Calculated properties

borophosphosilicate glass (BPSG) with 3 B and 2 P atoms per 14 Si atoms (Si28B6P4O75 cell), reaction B-O + H2O → B-OH + H-O of one molecule with one B-O bond, at one 1.37 Å bond picked for a low transition state, with the attacked B bonded to 3 O, and the leaving O to 1 B and 1 Si at an angle of 123° to the bond, before the molecule comes | r2SCAN+rVV10 (remark: the glass is a bond-switching model) | net charge on the attacked B by Bader partitioning 2.44 e | leaving O Bader charge -1.62 e